DFT results

RPBE ΔSCF on r2SCAN+rVV10 geometries gives a surface Cu atom (bonded to 8 Cu, and to N of the adsorbate; level with the adsorbate-free surface's top heavy atom; one of 4 alike) beside reacted NF3 (split into FN (on Cu) and 2 × F (on Cu)) on bare Cu(100) surface (coverage 0.99 per nm²) (remark: its lab check passed, but had no case like this; other products may be lower) a Cu 2p3/2 binding energy (referenced to the Fermi level, calibrated to one measured line) of 932.51 eV and a XPS chemical shift of Cu 2p3/2 from the substrate component of -0.30 eV.